DFT results

The reaction Hf(NMe2)* + F* + Ga(NMe2)3(g) → Hf(NMe2)2* + GaF(NMe2)2(g) at the added Hf atom (originally bonded to 6 F) on HfF4(100) with a single extra HfF4 formula unit (1.52 nm² surface cell) was studied in RPBE//r2SCAN+rVV10 (remark: not checked against measurements), where its ligand uptake energy (negative = exothermic) equals 0.63 eV. Within rev-vdW-DF2//r2SCAN+rVV10, the etch step (*NH)(*O)SiF2 + HF(g) + H2O(g) → (*NH)SiF3 + *OH + H2O(g) (HF breaking the Si-O back bond, with H2O as the proton's relay; once the site has reacted with 1 HF) on a-Si2N2O (1.7 NH2 nm⁻², 3.4 OH nm⁻², 3.4 NH nm⁻²) (Si centre, initial d(Si–F) = 1.58, 1.60 Å, d(Si–O) = 1.62 Å, d(Si–N) = 1.68 Å, breaking the bond initially 1.62 Å long, 1.18 nm² cell) (remark: r2SCAN+rVV10 missed its lab check on barriers; a higher saddle may lie on the way; a lower path may exist; its edge-sharing tetrahedra may be unusually reactive; one patch of a glass that a learned potential made; one site of one small amorphous model; the saddle covers only a later part of the step; the saddle covers only part of the step; the surface is metastable, as it has a lower form) is found to have a reverse barrier from the adsorbed products of 2.15 eV.